DFT results

| formula | symmetry | method | incompressibility [GPa] |
|---|---|---|---|
| Nb2PdSe6 | No. 12 | rVV10 | 41 |
| BiInTe2 | No. 166 | GAM | 22 |
| Cu2MgSiSeSTe2 | Cm | HSE12+SOC | 56 |
| BaYbB2O6 | R-3 | r2SCAN meta-GGA | 79 |
| GaNi4Ta | No. 216 | GGA-PBEsol | 225 |
| Sn2CdMgP4 | No. 82 | GGA-PBEsol | 63 |
| Zr2AuAs4 | P-4m2 | PET-OMat-S (machine-learned potential) | 107 |
| SrSiN2 | I-42d | r2SCAN meta-GGA | 146 |
| BiHgBaK | No. 216 | PET-MAD-S 1.6 (machine-learned potential) | 22 |
| Rb2TeO4 | No. 139 | GGA-PBEsol | 59 |
| GaCoGe | No. 216 | GGA-PBEsol | 140 |
| K2CsOCl | No. 127 | r2SCAN meta-GGA | 20 |
| CoCuNi2 | P2/m | GGA-PBEsol | 217 |
| SrBaC2O6 | No. 11 | MACE-MPA-0+D3(BJ) (machine-learned potential) | 55 |
| GaYMgGe2 | No. 156 | MACE-MPA-0 (machine-learned potential) | 55 |
| Pb5Si3 | No. 6 | MACE-MPA-0 (machine-learned potential) | 44 |